## +2 charge state of the peroxide created when holes self-trap in amorphous InGaZnO₄ with its density lowered to 5.24 g/cm³, mean of sites at the valence band edge
DD-PBE0 results
remark: a learned potential made the glass; not checked against measurements, and a related check on crystals missed
E_CBM - E(2+/0): 2.41 eV
E(2+/0) - E_VBM: 1.35 eV